formula  case  functional  remark  log10 of the backward rate constant (s⁻¹) at 250 °C
non-crystalline Si3N4 with 4.3 surface NH2 and 4.3 surface NH per square nanometer  reaction C8H18O3P* + H* → C8H18 + HO3P* at a full inhibitor layer of octylphosphonic acid (bound by OctPO3H2 + NH2* → PC8H18O3* + NH3; 4.3 per nm²), A = 1.16 nm² per cell  transition-state theory on rev-vdW-DF2//r2SCAN+rVV10  r2SCAN+rVV10 missed its lab check on layers' densities and losses; its edge-sharing tetrahedra may be unusually reactive; one patch of a glass that a learned potential made; other bonds change too; the slab has a lower form  10.6